{"compound": "TaMoS4", "space_group": "R3m", "system": "neutral H interstitial, 24-atom cell, from the pure elements", "method": "vdW-DF-C09", "remark": "doubtful: it includes the strain energy of another functional's geometry", "defect formation energy [eV]": -0.67}
{"compound": "ilmenite-type ZnSnO3", "space_group": "R-3", "system": "Sc substituting for Sn, 12.5% Sc", "method": "r2SCAN meta-GGA", "total spin moment m_s of the cell [Bohr magnetons]": 1, "highest spin magnetic moment among all atomic sites [Bohr magnetons]": 0.107}
{"compound": "rhombohedral AsSn2Te", "space_group": "#160", "method": "HSE06 hybrid DFT", "density of states N(E) averaged over approximately E_F ± 0.4 eV [states/eV per atom]": 0.389}
{"compound": "(111) cubic Ag2BPd6 surface", "space_group": "#225", "system": "thickness t = 18.5 Å", "method": "HSE12s", "remark": "doubtful", "density of states N(E) averaged over approximately E_F ± 0.2 eV [states/eV per atom]": 0.233}